We ran PET-MAD-S 1.6 (machine-learned potential) on Au3Zr [#194] and found that its elastic modulus C11 is 120.3 GPa, its elastic modulus C12 is 125.0 GPa, its elastic modulus C13 is 95.96 GPa, its elastic modulus C33 is 228.8 GPa and its elastic modulus C44 is 47.48 GPa.
We ran PET-OMat-S (machine-learned potential) on ZnAu3Sc2 [#164] (remark: doubtful: the cell is unstable against strain in DFT) and found that its elastic modulus C11 is 127.7 GPa, its elastic modulus C12 is 109.5 GPa, its elastic modulus C13 is 69.43 GPa, its elastic modulus C33 is 166.8 GPa and its elastic modulus C44 is 3.21 GPa.
We ran PET-OMat-S (machine-learned potential) on CaAgGeSi2 [I4mm] and found that its elastic modulus C11 is 59.49 GPa, its elastic modulus C12 is 76.93 GPa, its elastic modulus C13 is 53.21 GPa, its elastic modulus C33 is 103.0 GPa and its elastic modulus C44 is 20.23 GPa.
When ZnHg2SnS4 [#121] is calculated with PBEsol (remark: doubtful: the cell is unstable against strain in DFT), the elastic modulus C11 is 73.44 GPa, the elastic modulus C12 is 57.63 GPa, the elastic modulus C13 is 50.39 GPa, the elastic modulus C33 is 55.89 GPa and the elastic modulus C44 is 0.19 GPa.
When In2AlN2Sb [P3m1] is calculated with PET-OMat-S (machine-learned potential), the elastic modulus C11 is 102.3 GPa, the elastic modulus C12 is 50.43 GPa, the elastic modulus C13 is 20.47 GPa, the elastic modulus C33 is 33.10 GPa and the elastic modulus C44 is -15.24 GPa.
When NaBrF2 [#194] is calculated with PBEsol (remark: doubtful: the cell is unstable against strain in DFT), the elastic modulus C11 is 36.74 GPa, the elastic modulus C12 is 13.11 GPa, the elastic modulus C13 is 20.08 GPa, the elastic modulus C33 is 70.11 GPa and the elastic modulus C44 is -5.33 GPa.
When SnGe2SiTe8 [P-4] is calculated with PET-OMat-S (machine-learned potential) (remark: doubtful: it relaxed to a cell whose proportions differ from the given one's by over 8%), the elastic modulus C11 is 14.32 GPa, the elastic modulus C12 is -4.12 GPa, the elastic modulus C13 is 11.94 GPa, the elastic modulus C33 is 21.56 GPa and the elastic modulus C44 is 8.59 GPa.
When MgPtPdAl [F-43m] is calculated with SevenNet-l3i5 (machine-learned potential), the elastic modulus C11 is 128.2 GPa, the elastic modulus C12 is 152.2 GPa and the elastic modulus C44 is 46.40 GPa.